Task: estimate the r2SCAN+rVV10 with HSE06 band edges result for Fd-3m Si(100) on Fm-3m LiF(100).
Answer: valence offset (film less substrate) 5.03 eV and conduction offset (film less substrate) -5.70 eV